Computed values

Task: estimate the PBEsol ΔSCF on r²SCAN+rVV10 geometries result for a surface Si atom (bonded to 3 O, and to N of the adsorbate; 1.8 Å below the adsorbate-free surface's top heavy atom) beside reacted ZrCp(NMe2)3 (split into C9H17FN2Zr (with F from the slab, with no bond to the surface) and C2H6N (on Si)) on (101) facet of SiO2 in the α-cristobalite phase capped with 4.9 F per nm² (coverage 0.61 per nm²) (remark: its lab check passed, but had no case like this; other products may be lower).
Answer: EB(Si 2p3/2) (adsorbate-free surface E_vac = 0, calibrated to one experimental line) 108.54 eV and Si 2p3/2 BE shift from the substrate signal -0.96 eV

Q: What does r²SCAN ΔSCF on r²SCAN+rVV10 geometries give for a surface Si atom (bonded to H and 2 Si, and to N of the adsorbate; 0.1 Å above the adsorbate-free surface's top heavy atom) beside intact adsorbed NH2 on silicon (100) surface in the 2×1 reconstruction with one hydrogen atom bonded to each dimer atom (coverage 0.85 per nm²) (remark: its lab check passed, but had no case like this; at best metastable, as a reacted form is lower; a bond of the surface opens)?
A: The EB(Si 2p3/2) (adsorbate-free surface E_vac = 0, calibrated to one experimental line) is 104.57 eV, the Si 2p3/2 BE shift from the substrate signal is 0.73 eV, the Si 2p3/2 initial-state shift vs. the substrate line is 0.16 eV and the relaxation contribution to the Si 2p3/2 chemical shift with respect to the substrate peak is 0.57 eV.

Q: What does PBEsol ΔSCF on r²SCAN+rVV10 geometries give for a surface Si atom (bonded to 3 N and H; 0.4 Å below the adsorbate-free surface's top heavy atom) beside intact adsorbed Sn(NMe2)4 on bare β-Si3N4(0001) (coverage 0.67 per nm²) (remark: its lab check passed, but had no case like this; the surface is metastable, as it has a lower form)?
A: The EB(Si 2p3/2) (adsorbate-free surface E_vac = 0, calibrated to one experimental line) is 106.55 eV and the Si 2p3/2 BE shift from the substrate signal is -0.18 eV.